Simulation summary

* amorphous HfO₂ with 6.7×10¹⁴ OH/cm², inhibitor layer of tris(dimethylamino)(methyl)silane (bound by SiMe(NMe2)3 + H* → SiC5H15N2* + C2H7N), 1.19 nm² slab cell, inhibitor loading 0.8 molecules/nm²: r2SCAN+rVV10 (remark: one patch of a glass that a learned potential made; this layer may not form) vdW surface coverage fraction 0.39, diameter of the largest opening between the molecules 7.4 Å, average height of each molecule's highest atom above the surface 4.1 Å
* clean (111) surface of copper, full inhibitor layer of phenylphosphonic acid (bound by PhPO3H2 → PC6H6O3* + ½ H2), 1.48 nm² slab cell, inhibitor loading 4.7 molecules/nm²: r2SCAN+rVV10 (remark: some protons have moved) vdW surface coverage fraction 0.99, diameter of the largest opening between the molecules 0.6 Å, average height of each molecule's highest atom above the surface 8.1 Å
* clean (110) surface of tungsten, inhibitor layer of CF3COOH (bound by CF3COOH → C2OF3* + O* + ½ H2), 1.48 nm² slab cell, inhibitor loading 0.7 molecules/nm²: r2SCAN+rVV10 (remark: the first product reacted further) vdW surface coverage fraction 0.19, diameter of the largest opening between the molecules 8.8 Å, average height of each molecule's highest atom above the surface 3.7 Å
* amorphous SiO₂ with 4.1×10¹⁴ OH/cm², inhibitor layer of pivalic acid (bound by tBuCOOH + OH* → C5H9O2* + H2O), 1.45 nm² slab cell, inhibitor loading 0.7 molecules/nm²: r2SCAN+rVV10 (remark: one patch of a glass that a learned potential made; the slab has a lower form) vdW surface coverage fraction 0.21, diameter of the largest opening between the molecules 10.6 Å, average height of each molecule's highest atom above the surface 3.3 Å
* bare TiN(100), inhibitor layer of isopropanol (bound by iPrOH → C3H7O* + ½ H2), 1.78 nm² cell, 0.6 molecules per nm²: r2SCAN+rVV10 (remark: its electronic state is in doubt) vdW surface coverage fraction 0.14, diameter of the largest opening between the molecules 12.7 Å, average height of each molecule's highest atom above the surface 4.2 Å
* amorphous Si3N4 with 4.3 NH2 and 4.3 NH per nm², inhibitor layer of trimethoxy(phenyl)silane (bound by SiPh(OMe)3 + H* → SiC8H11O2* + CH4O), 1.16 nm² cell, 0.9 molecules per nm²: r2SCAN+rVV10 (remark: one patch of a glass that a learned potential made; the slab has a lower form; this layer may not form) vdW surface coverage fraction 0.41, diameter of the largest opening between the molecules 6.3 Å, average height of each molecule's highest atom above the surface 5.1 Å
* bare Ru(0001), inhibitor layer of 1-hexyne (bound by BuCCH → C6H9* + ½ H2), 1.57 nm² cell, 0.6 molecules per nm²: r2SCAN+rVV10 vdW surface coverage fraction 0.22, diameter of the largest opening between the molecules 8.5 Å, average height of each molecule's highest atom above the surface 4.8 Å
* amorphous Al₂O₃ with 7.2×10¹⁴ OH/cm², inhibitor layer of pentanenitrile (bound by BuCN + H* → C5H10N*), 1.11 nm² slab cell, inhibitor loading 0.9 molecules/nm²: r2SCAN+rVV10 (remark: one patch of a glass that a learned potential made; sensitive to the site; the slab has a lower form; this layer may not form) vdW surface coverage fraction 0.31, diameter of the largest opening between the molecules 7.3 Å, average height of each molecule's highest atom above the surface 2.7 Å
* clean (110) surface of molybdenum, inhibitor layer of acetylacetone (enol) (bound by Hacac → C5H7O2* + ½ H2), 1.54 nm² slab cell, inhibitor loading 0.7 molecules/nm²: r2SCAN+rVV10 (remark: this form may be reached only by further steps) vdW surface coverage fraction 0.23, diameter of the largest opening between the molecules 8.2 Å, average height of each molecule's highest atom above the surface 4.1 Å